Compound	Symmetry	Functional	Bulk modulus [GPa]
Sr2ZrNbO6	P4/mmm	SevenNet-0 (machine-learned potential)	157
B2 PdAl	-	PET-OMat-S (machine-learned potential)	148
LiRuP	P6̄2m	PET-OMat-S (machine-learned potential)	135
Cd₃Hg₂Te₅	R3m	MACE-MPA-0 (machine-learned potential)	35